Simulation summary

compound & symmetry & system & theory & result \\
\hline
ZrSi5N8 & R-3m & - & MACE-MPA-0 (machine-learned potential) & formation energy from the elements -0.83 eV per atom \\
Ga₅AlN₆ & R3, no. 146 & -1.6% uniaxial strain along [0001] & MACE-MPA-0 (machine-learned potential) & mean atomic volume 11.4 A^3/atom \\